Calculated properties

With r2SCAN meta-GGA, we obtain for the barium–tin anti-site defect pair in Ruddlesden-Popper barium orthostannate (charge: 0) a formation energy of a pair of neighbouring anti-site defects of 6.66 eV.

Calculations on the gallium–hafnium anti-site defect pair in Ga$_2$Hf [I4$_1$/amd, no. 141] (charge: 0) with r2SCAN meta-GGA yield a formation energy of a pair of neighbouring anti-site defects of 2.45 eV.

Calculations on the barium–tin anti-site defect pair in BaSnP$_2$O$_8$ [C2/m, no. 12] (charge: 0) with r2SCAN meta-GGA yield a formation energy of a pair of neighbouring anti-site defects of 7.15 eV.

Calculations on the rhodium–tin anti-site defect pair in SnRh [P2$_1$3, no. 198] (charge: 0) with r2SCAN meta-GGA yield a formation energy of a pair of neighbouring anti-site defects of 3.50 eV.